DFT results

Compound & Symmetry & Functional & Remark & Ratio of bulk to shear moduli (K/G) & v$_{l}$ [km/s] & Shear-wave speed c$_{s}$ [km/s] & Average acoustic velocity [km/s] & Θ$_{D}$ [K] & Minimum lattice thermal conductivity [W m⁻¹ K⁻¹] \\
\hline
AlY$_{7}$ & Fm$\bar{3}$m & r²SCAN & metallic, and in good metals electrons carry most of the heat & 1.73 & 4.14 & 2.37 & 2.63 & 250 & 0.50 \\
ZrPtZn3 & P21/m & r²SCAN & metallic, and in good metals electrons carry most of the heat & 2.53 & 4.48 & 2.28 & 2.55 & 303 & 0.80 \\
ordered Ba$_{0.25}$Sr$_{0.75}$Pt$_{2}$ & R3m & r²SCAN & metallic, and in good metals electrons carry most of the heat & 2.44 & 3.82 & 1.96 & 2.20 & 240 & 0.58 \\
Sc3Hf3FeTe2 & Amm2 & r²SCAN & metallic, and in good metals electrons carry most of the heat & 1.80 & 4.33 & 2.45 & 2.72 & 292 & 0.67 \\
Ir$_{3}$NiTi$_{4}$ & I4/mmm & r²SCAN & metallic, and in good metals electrons carry most of the heat & 3.77 & 4.96 & 2.20 & 2.48 & 303 & 0.87 \\
VRh2Cu & Pmmn & r²SCAN & metallic, and in good metals electrons carry most of the heat & 5.12 & 5.47 & 2.15 & 2.44 & 310 & 0.99 \\
Mg2RhCu3 & R-3m & r²SCAN & metallic, and in good metals electrons carry most of the heat & 2.49 & 5.30 & 2.71 & 3.04 & 371 & 1.0 \\
Ag$_{2}$Sc$_{3}$Sn & Cmmm & r²SCAN & metallic, and in good metals electrons carry most of the heat & 3.44 & 4.29 & 1.96 & 2.21 & 239 & 0.60 \\